Calculated properties

With SevenNet-l3i5 (machine-learned potential), we obtain for IrNbNiZn (I-4m2, #119) a G_H of 37.20 GPa, an E_VRH of 105.0 GPa, an elastic stiffness coefficient c11 of 218.8 GPa, an elastic stiffness coefficient c12 of 162.8 GPa, an elastic stiffness coefficient c13 of 200.9 GPa and an elastic stiffness coefficient c33 of 270.6 GPa.
Calculations on Ag4Br5Na (I4/mmm, #139) with PET-OMat-S (machine-learned potential) yield a G_H of 9.70 GPa, an E_VRH of 26.53 GPa, an elastic stiffness coefficient c11 of 45.32 GPa, an elastic stiffness coefficient c12 of 26.82 GPa, an elastic stiffness coefficient c13 of 27.02 GPa and an elastic stiffness coefficient c33 of 49.90 GPa.
Calculations on K2PdS3 (C2/m, #12) with PBEsol yield a G_H of 15.56 GPa, an E_VRH of 41.46 GPa, an ω_max(Γ) of the simulation cell of 302.9 1/cm, a Poisson's ratio (Voigt–Reuss–Hill average) of 0.332, a polycrystalline longitudinal sound velocity of 4.270 km/s and a transverse sound velocity v_t of the polycrystalline aggregate of 2.140 km/s.
Calculations on Ga2Al2P3Bi (P3m1) with SevenNet-0 (machine-learned potential) yield a G_H of 20.15 GPa, an E_VRH of 54.54 GPa, an elastic stiffness coefficient c11 of 88.04 GPa, an elastic stiffness coefficient c12 of 45.37 GPa, an elastic stiffness coefficient c13 of 44.76 GPa and an elastic stiffness coefficient c33 of 114.7 GPa.
With PET-OMat-S (machine-learned potential), we obtain for AlCdGaSe3Te (P1, #1) a G_H of 17.49 GPa, an E_VRH of 44.01 GPa, an ω_max(Γ) of the simulation cell of 341.3 1/cm, a Poisson's ratio (Voigt–Reuss–Hill average) of 0.258, a polycrystalline longitudinal sound velocity of 3.364 km/s and a transverse sound velocity v_t of the polycrystalline aggregate of 1.921 km/s.
With r2SCAN, we obtain for CuRhZn4 (I4/mmm, #139) a G_H of 49.24 GPa, an E_VRH of 128.4 GPa and a Poisson's ratio (Voigt–Reuss–Hill average) of 0.304.
With PET-OMat-S (machine-learned potential), we obtain for BiRuSe (P21/c, #14) a G_H of 62.26 GPa, an E_VRH of 156.7 GPa, a Poisson's ratio (Voigt–Reuss–Hill average) of 0.259, a polycrystalline longitudinal sound velocity of 4.383 km/s, a transverse sound velocity v_t of the polycrystalline aggregate of 2.501 km/s and a Debye temperature from elastic constants of 297.0 K.
With PET-OMat-S (machine-learned potential), we obtain for Au2CuIn (P4/mmm, #123) a G_H of 19.40 GPa, an E_VRH of 54.78 GPa, an elastic stiffness coefficient c11 of 128.4 GPa, an elastic stiffness coefficient c12 of 83.96 GPa, an elastic stiffness coefficient c13 of 95.55 GPa and an elastic stiffness coefficient c33 of 129.6 GPa.
Calculations on Cr4IrRh3 (I4/mmm, #139) with PET-OMat-S (machine-learned potential) yield a G_H of 130.9 GPa, an E_VRH of 312.1 GPa, an ω_max(Γ) of the simulation cell of 254.3 1/cm, a Poisson's ratio (Voigt–Reuss–Hill average) of 0.192, a polycrystalline longitudinal sound velocity of 5.492 km/s and a transverse sound velocity v_t of the polycrystalline aggregate of 3.390 km/s.
With PET-OMat-S (machine-learned potential), we obtain for Nb5Ta2Ti (I4/mmm, #139) a G_H of 19.25 GPa, an E_VRH of 55.59 GPa, an elastic stiffness coefficient c11 of 209.3 GPa, an elastic stiffness coefficient c12 of 140.0 GPa, an elastic stiffness coefficient c13 of 141.6 GPa and an elastic stiffness coefficient c33 of 210.1 GPa.
Calculations on AsO6Ra2Y (Fm-3m, #225) with PBEsol yield a G_H of 86.65 GPa, an E_VRH of 217.1 GPa, a Poisson's ratio (Voigt–Reuss–Hill average) of 0.253, a polycrystalline longitudinal sound velocity of 5.583 km/s and a transverse sound velocity v_t of the polycrystalline aggregate of 3.213 km/s.
With SevenNet-0 (machine-learned potential), we obtain for ordered Cs0.5Rb0.5Ga0.5In0.5O2 (P2/m, #10) a G_H of 31.11 GPa, an E_VRH of 83.59 GPa, a Poisson's ratio (Voigt–Reuss–Hill average) of 0.344, a polycrystalline longitudinal sound velocity of 4.631 km/s, a transverse sound velocity v_t of the polycrystalline aggregate of 2.260 km/s and a Debye temperature from elastic constants of 300.5 K.
Calculations on N4Ti3 (R-3m, #166) with BEEF-vdW yield a G_H of 44.28 GPa, an E_VRH of 124.0 GPa, an elastic stiffness coefficient c11 of 364.0 GPa, an elastic stiffness coefficient c12 of 181.0 GPa, an elastic stiffness coefficient c13 of 142.1 GPa and an elastic stiffness coefficient c33 of 249.6 GPa.
With PET-OMat-S (machine-learned potential), we obtain for MgRh3Ti2 (P4/mmm, #123) a G_H of 38.93 GPa, an E_VRH of 106.9 GPa, an elastic stiffness coefficient c11 of 167.9 GPa, an elastic stiffness coefficient c12 of 149.0 GPa, an elastic stiffness coefficient c13 of 112.6 GPa and an elastic stiffness coefficient c33 of 181.3 GPa.
With PET-OMat-S (machine-learned potential), we obtain for CuFeZn2 (P4/mmm, #123) a G_H of 41.87 GPa, an E_VRH of 111.9 GPa, an elastic stiffness coefficient c11 of 211.5 GPa, an elastic stiffness coefficient c12 of 32.47 GPa, an elastic stiffness coefficient c13 of 101.3 GPa and an elastic stiffness coefficient c33 of 135.8 GPa.
Calculations on CoLi2S4Sn (I-42m, #121) with PET-OMat-S (machine-learned potential) yield a G_H of 20.50 GPa, an E_VRH of 53.49 GPa, an elastic stiffness coefficient c11 of 67.64 GPa, an elastic stiffness coefficient c12 of 42.04 GPa, an elastic stiffness coefficient c13 of 34.80 GPa and an elastic stiffness coefficient c33 of 56.23 GPa.
Calculations on OSr (P63/mmc, #194) with PET-OMAD-S (machine-learned potential) yield a G_H of 48.67 GPa, an E_VRH of 123.0 GPa, an elastic stiffness coefficient c11 of 158.0 GPa, an elastic stiffness coefficient c12 of 68.72 GPa, an elastic stiffness coefficient c13 of 24.36 GPa and an elastic stiffness coefficient c33 of 233.2 GPa. In experiments on OSr (Fm-3m), the shear modulus is 58.1 GPa (298 K). In experiments on OSr (cubic, Fm-3m), the Young's modulus is 143 GPa (polycrystal, 293 K).
With Stillinger-Weber (force field), we obtain for ordered CdS0.4Te0.6 (I-4m2, #119) a G_H of 24.67 GPa, an E_VRH of 63.16 GPa, an elastic stiffness coefficient c11 of 78.75 GPa, an elastic stiffness coefficient c12 of 26.68 GPa, an elastic stiffness coefficient c13 of 35.94 GPa and an elastic stiffness coefficient c33 of 77.00 GPa.
Calculations on LaAsO4 (I41/a) with PBEsol yield a G_H of 51.77 GPa, an E_VRH of 138.0 GPa, an elastic stiffness coefficient c11 of 212.1 GPa, an elastic stiffness coefficient c12 of 118.9 GPa and an elastic stiffness coefficient c13 of 98.04 GPa.
Calculations on CuPd2Sn (P4/mmm, #123) with PET-OMAD-S (machine-learned potential) yield a G_H of 47.50 GPa, an E_VRH of 129.2 GPa, an ω_max(Γ) of the simulation cell of 221.5 1/cm, a Poisson's ratio (Voigt–Reuss–Hill average) of 0.360, a polycrystalline longitudinal sound velocity of 4.461 km/s and a transverse sound velocity v_t of the polycrystalline aggregate of 2.088 km/s.
Calculations on RaSrBiAsO6 (R3) with PET-MAD-S 1.6 (machine-learned potential) yield a G_H of 32.94 GPa, an E_VRH of 91.27 GPa, an elastic stiffness coefficient c11 of 182.4 GPa, an elastic stiffness coefficient c12 of 112.2 GPa, an elastic stiffness coefficient c13 of 98.59 GPa and an elastic stiffness coefficient c33 of 209.1 GPa.
With PET-OMat-S (machine-learned potential), we obtain for YRh2NiB (P4/mmm) a G_H of 75.49 GPa, an E_VRH of 197.1 GPa, an elastic stiffness coefficient c11 of 317.4 GPa, an elastic stiffness coefficient c12 of 111.2 GPa, an elastic stiffness coefficient c13 of 95.60 GPa and an elastic stiffness coefficient c33 of 282.7 GPa.
With PET-OMat-S (machine-learned potential), we obtain for FeMnNi4Pt2 (C222, #21) a G_H of 88.71 GPa, an E_VRH of 158.7 GPa, an ω_max(Γ) of the simulation cell of 264.5 1/cm, an alloy formation enthalpy from the I-4m2 parent compounds FePtNi2 and MnPtNi2 of 0.325 meV per atom, a Poisson's ratio (Voigt–Reuss–Hill average) of -0.106 and a polycrystalline longitudinal sound velocity of 3.623 km/s.
With PET-MAD-S 1.6 (machine-learned potential), we obtain for PtRuSi4Ti4 (C2/m, #12) a G_H of 84.40 GPa, an E_VRH of 215.6 GPa, an ω_max(Γ) of the simulation cell of 482.2 1/cm, an alloy formation enthalpy from the Immm parent compounds Ti2RuSi2 and Ti2PtSi2 of -7.832 meV per atom, a Poisson's ratio (Voigt–Reuss–Hill average) of 0.277 and a polycrystalline longitudinal sound velocity of 6.368 km/s.